Computed values

hexagonal BiInTeSe2 [#186] (no spin) was studied in HSE06+D3, where its computed Eg equals 0.66 eV.
Within GW (G0W0@r²SCAN), Tl3AsO4 [P63] (start: r²SCAN) is found to have a computed Eg of 3.97 eV.
orthorhombic YSBr [#59] was studied in HSE06, where its computed Eg equals 3.86 eV.
Na2HfSe3 [C2/m] (start: r²SCAN) was studied in GW (G0W0@r²SCAN), where its computed Eg equals 2.95 eV.
Within HSE06, orthorhombic Pb2SeBr2 [#62] is found to have a computed Eg of 2.36 eV.
tetragonal LaTeCl [#129] was studied in HSE06, where its computed Eg equals 1.20 eV.
Within HSE06, Na2Ba(O2)2 [C2/m] is found to have a computed Eg of 4.41 eV.
monoclinic Na3Dy2(BO3)3 [#5] was studied in HSE06 (remark: 4f levels left out), where its computed Eg equals 5.85 eV.
monoclinic LiSbO2 [#15] was studied in r2SCAN, where its computed Eg equals 1.33 eV.
Within r2SCAN, tetragonal calcium scandium phosphide CaSc2P2 [#139] is found to have a computed Eg of 0.00 eV.
Within r²SCAN+rVV10, K2In2Al3F13 [C2/m] is found to have a computed Eg of 2.72 eV.
monoclinic LiBrF2 [#12] was studied in r²SCAN+rVV10, where its computed Eg equals 1.64 eV.